Simulation summary

| compound | symmetry | case | theory | remark | result |
|---|---|---|---|---|---|
| Mo diffusion along the Σ7 (21-30)[0001] symmetric tilt grain boundary in hcp Ru | - | - | RPBE | the same calculation in r2SCAN missed its lab check | ΔE_sub of Mo relative to the most stable Mo state there 0.00 eV; relative stability of the Mo_Ru–V_Ru pair (energy above the most stable Mo state there) 1.17 eV; relative stability of the Mo interstitial/interstitialcy (energy above the lowest-energy Mo state there) 1.21 eV |
| Hf0.5Zr0.5O2 on Si(001) with an interfacial SiO2 layer | - | Si atom (bonded to 4 O at 1.61 to 1.64 Å; 4.3 Å from the defect's centre; 2.5 Å into the amorphous SiO2 from the Si/SiO2 interface at the channel's lower face) at interstitial H (charge -1; 1.8 Å into the amorphous SiO2 from the SiO2/Hf0.5Zr0.5O2 interface nearest the channel's lower face) in a stack | PBEsol ΔSCF on HSE06 geometries | atoms' shifts narrowly missed their lab check; one small model of the interface; the frozen core made Si's shifts 12% too large in test molecules | Si 2p BE shift vs. the same atom without the defect -0.37 eV; ΔEB^initial(Si 2p) vs. the same atom without the defect -0.41 eV; Si 2p chemical shift due to final-state effects, relative to the same atom in the defect-free system 0.04 eV |
| bare zinc-blende ZnS(110) | - | C atom (bonded to 2 C and N) of intact adsorbed aniline, coverage = 0.82/nm2 | r²SCAN ΔSCF on r²SCAN+rVV10 geometries | its lab check passed, but had no case like this | EB(C 1s) (adsorbate-free surface E_vac = 0, calibrated to one experimental line) 291.34 eV |
| hydroxylated monoclinic ZrO2(001), with 7.5 bridging OH per nm² | - | surface Zr atom (bonded to 6 O, and to O of the adsorbate; 1.1 Å below the adsorbate-free surface's top heavy atom) beside the adsorbed product of the step O-H* + Ti(OiPr)4 → O-Ti(OiPr)3* + iPrOH, coverage 0.93 per nm² | r²SCAN ΔSCF on r²SCAN+rVV10 geometries | its lab check passed, but had no case like this; the product may have lower forms; less sure for a transition metal in a compound | Zr 3d5/2 BE shift from the substrate signal -0.12 eV; Zr 3d5/2 initial-state shift vs. the substrate line -0.22 eV; final-state relaxation term in BE(Zr 3d5/2) − BE(substrate Zr 3d5/2) 0.10 eV |
| O vacancy near the interface of nitrided SiO2 on 4H-SiC(11-20) | - | at a depth of 2.6 Å in amorphous SiO2 from interface 1, 2-fold coordinated by Si | HSE06 | one site in one model; one charge is only metastable; a charge may be bound only by the small cell; this method missed its lab check | ε(+1/0) − E_VBM, 4H-SiC -1.36 eV; energy of the 4H-SiC CBM above the +1/0 transition level 4.49 eV; +1/0 trap level above the valence band edge of amorphous SiO2 1.19 eV; (+1/0) charge transition level below the CBM of amorphous SiO2 6.28 eV |
| RuF4 on the mixed aluminum/ruthenium-terminated RuAl (110) surface | - | - | detailed balance with unit sticking on r²SCAN+rVV10//rev-vdW-DF2 | the same calculation in rev-vdW-DF2 missed its lab check on binding energies; the energy of spin polarization is rev-vdW-DF2's; some starts fell apart, so it may be short-lived; the slab's lower magnetic state isn't used | log10 of the rate constant for desorption in s⁻¹ at 200 °C -34.9; log10 of the rate constant for desorption in s⁻¹ at 300 °C -25.5; log10 of the rate constant for desorption in s⁻¹ at 400 °C -19.0 |
| α-Al2O3 | R-3c | defect pair of Hf on the Al site and a vacancy on the Al sublattice, charge -3, spin 1/2, about C1 symmetry, nucleus: O with 3 Al at 1.81 to 1.93 Å and 1 Hf at 2.15 Å, 2.15 Å from the atom with the most spin | HSE06 | - | ¹⁷O hyperfine coupling (Axx + Ayy + Azz)/3 2.91 MHz; A_dip(¹⁷O) (A∥ = A_iso + 2A_dip) -4.00 MHz; quadrupolar coupling constant χ of oxygen-17 1.97 MHz; ηQ 0.45; N↑ − N↓ in the atom's Voronoi cell 0.056 electrons; l = 1 component of the spin population in the atom's PAW sphere 0.006 electrons |
| bare W(110) surface | - | C atom (in CF; bonded to F, and to 4 W of the surface) of reacted CF2 (split into CF (on W) and F (on W)), coverage = 0.88/nm2 | r²SCAN ΔSCF on r²SCAN+rVV10 geometries | not checked against measurements; other products may be lower | XPS chemical shift of C 1s vs. C bonded to 2 F in CF2(g) (adsorbate-free surface work function added) -8.76 eV; initial-state C 1s binding energy shift (vs. C bound to 2 F in gaseous CF2, work function of the adsorbate-free surface added) -2.73 eV; final-state (FS) term of the C 1s CLS (ref. C bound to 2 F in CF2 gas, adsorbate-free surface WF added) -6.03 eV |
| neighbouring Co_Mo + O_S defect pair in a free-standing 2H-MoS2 monolayer | - | - | HSE06 | such values missed their lab check | double acceptor level (−1/−2) above Ev 2.33 eV; double acceptor level (−1/−2) below Ec -0.11 eV; ε(-1/-2) − E_vac -4.04 eV |
| reactant complex of the gas-phase protolysis MoO2F2 + (CH3)3CNH2 → MoO2((CH3)3CNH)F + HF | - | singlet spin state | ωB97X-D3(BJ) | - | hydrogen–fluorine distance for the bond that the reaction forms 2.28 Å; bond order (Mayer) of the H–F bond formed on going from reactants to products 0.00 |
| SiH(NH2)2-H cluster (H-rich nitride or polysilazane model) with its Si-H bond oxidized by HO2⁻ in water | - | 1 M etchant, +3 explicit H2O, multi-step oxidation | ωB97M-V/SMD//B3LYP-D4 | this method missed its lab check; probably too high, as this functional overestimates saddles with a long O-O bond | Gibbs energy of the fourth transition state relative to the separated reactants (H-O forms, Si-H breaks, O-O breaks and H transfer, 25 °C) 55.3 kJ/mol |
| non-crystalline In–Ga–Zn oxide with [In]:[Ga]:[Zn] = 1:2:1 | - | O atom (bonded to 1 In and 2 Ga; 3.33 Å from the defect) at an O vacancy with one H 3.9 Å away (charge -1; as H on metal; the missing O was bonded to 2 Ga and 1 Zn; the metals nearest to the vacant site are Ga at 1.3 Å, Ga at 2.1 Å, In at 2.1 Å, Ga at 3.3 Å and Ga at 3.4 Å) | LAK on r²SCAN geometries | such values missed their lab check; a learned potential made the glass; metals trap two of the electrons, and in HSE06 such forms are almost never as stable as charge +1 | nuclear quadrupole coupling constant C_Q of ¹⁷O 4.28 MHz |
| beta-Si3N4 | P63/m | Al on Si's site next to Al on Si's site, charge -1, spin 1/2, about Cs symmetry, nucleus: Si with 4 N at 1.74 Å, 3.33 Å from the atom with the most spin, mean of 2 alike | DD-PBE0 on HSE06 geometries | - | N↑ − N↓ in the atom's Voronoi cell 0.000 electrons |
| surface reaction SiF(CH3)2_ads → Si(CH3)2_ads + F_ads on single-crystal Pt(111) | - | - | RPBE//rev-vdW-DF2 | - | forward barrier Ea,fwd, referenced to the adsorbed reactant 1.67 eV |
| GaInO4Zn | P2/m | defect pair of N on the O site and a vacancy on the Zn sublattice, cation-ordered structure, O site coordinated by 2 Ga + 2 Zn, average distance 2.03 Å, total magnetic moment 0 μB for q = -1 and 1 μB for q = -2, metastable configuration for q = -1 | DD-r²SCAN | one charge is never the lowest (negative U); a lower electronic state was found; such barriers missed their lab check, and real ones can be far lower | classical barrier for electron capture at charge state -1 (configuration-coordinate diagram) 1.02 eV; ΔEb for e⁻ capture (Marcus), initial charge state -1 1.37 eV; classical barrier to hole trapping by the defect in charge state -2, from configuration-coordinate curves 0.04 eV; ΔEb for h⁺ capture (Marcus), initial charge state -2 0.02 eV |
| TeZn | F-43m | defect pair of H at an interstitial site and H at an interstitial site, charge 0, nearly D2d symmetry, local vibrational mode: the 3rd highest of 4, mainly a rattling of the whole H2 molecule | r2SCAN | - | vibrational frequency in the harmonic approximation 539 1/cm; harmonic mode frequency ω (64-site supercell, Brillouin zone sampled at one point) 533 1/cm; harmonic LVM frequency ω after D substitution of both H atoms in the defect 383 1/cm |
| non-crystalline In-Ga oxide of metal composition In:Ga = 1:1 | - | In atom (with a share of the trapped electrons; neighbours O at 2.12, 2.14, 2.16, 2.18 and 2.20 Å; nearest metal Ga at 3.04 Å; 2.37 Å from the defect) at an O vacancy (charge 0; the missing O was bonded to 3 In and 1 Ga; nearest metals In at 1.7 Å, In at 2.0 Å, In at 2.4 Å, Ga at 2.4 Å and Ga at 3.4 Å) | r2SCAN | not checked against measurements; a learned potential made the glass; with the core hole its sign may differ | In 1s binding energy shift in the initial-state approximation, relative to the In mean in the pristine film 0.15 eV; ΔEB(In 1s, initial state) with respect to the same site in the defect-free cell 0.23 eV |
| F2Sr | Fm-3m | fluorite, sheared on the (001) plane in the [100] direction, all other stresses relaxed to zero | r2SCAN | - | stiffness of the softest long-wavelength acoustic mode at a shear strain of 21% 19.3 GPa; stiffness of the softest long-wavelength acoustic mode at a shear strain of 24.5% 14.2 GPa |
| zircon-type HfO4Si | - | defect pair of B on the Si site and H at an interstitial site, charge -1, spin 1/2, about C1 symmetry, nucleus: O with 1 Si at 1.65 Å and 2 Hf at 2.08 to 2.26 Å, 2.81 Å from the atom with the most spin | HSE06 | this charge is never the stable one | l = 1 component of the spin population in the atom's PAW sphere 0.031 electrons |
| vitreous ZnSnO3 | - | reaction Zn-O + HF → Zn-F + H-O of one molecule with one Zn-O bond, one typical site: 2.09 Å bond, attacked Zn with 5 O neighbors, leaving O with 2 Sn and 1 Zn neighbors, angles to the bond 97° and 122° | r²SCAN on r²SCAN+rVV10 geometries | the same calculation in r2SCAN+rVV10 missed its lab check on reaction energies; a learned potential made the glass; other bonds change too; the search is unsure in glasses with a metal; the molecule falls apart with no barrier; the attacked bond doesn't fully break; includes a lasting rearrangement of the glass | ΔE_rxn (vs. free molecule + empty glass, negative = favourable) 0.47 eV |
| ordered In0.25Al0.75P | P-43m | Pd on the Al site, chemically ordered alloy | r²SCAN with HSE06 band edges | less sure for a partly filled d or f shell; the host's gap may be too narrow | donor level (+1/0) above Ev 0.65 eV; donor level (+1/0) below Ec 1.75 eV; acceptor level (0/−1) above Ev 1.15 eV; acceptor level (0/−1) below Ec 1.25 eV; double acceptor level (−1/−2) above Ev 1.93 eV; double acceptor level (−1/−2) below Ec 0.47 eV |
| reaction AlH(CH3)2* → Al(CH3)2* + H* on Al-terminated θ-CuAl2(001) precovered with 2.2 hfac per nm² | - | 1.83 nm² cell, hfac: hexafluoroacetylacetonate | rev-vdW-DF2 | this method puts whole depositions too far uphill; the layer rearranges into a lower form than its reference; the layer has a lower arrangement that the search missed; the search may have missed a lower arrangement of the layer | reaction energy at infinite separation of the adsorbed species 0.22 eV |
| non-crystalline In-Ga oxide of metal composition In:Ga = 2:1 | - | O atom (bonded to 3 Ga at 1.81 to 2.00 Å), melt-quench model no. 6, without defects | r2SCAN | such values missed their lab check; a learned potential made the glass | nuclear quadrupole coupling constant C_Q of ¹⁷O 5.32 MHz; asymmetry parameter η of the electric field gradient tensor 0.64 |
| clean (001)-oriented C54 TiSi2 surface | - | surface Ti atom (bonded to H and 8 Si; 0.1 Å below the adsorbate-free surface's top heavy atom) beside reacted AlHMe2 (split into C2H6Al (on Si and Ti) and H (on Si and Ti)), coverage = 0.64/nm2 | r²SCAN on r²SCAN+rVV10 geometries | the thin slab distorts; the surface is metastable, as it has a lower form; other products may be lower | Ti Bader charge (ground state) 1.25 e; final-state partial charge on Ti from Bader analysis, including the charge of the core hole 0.84 e |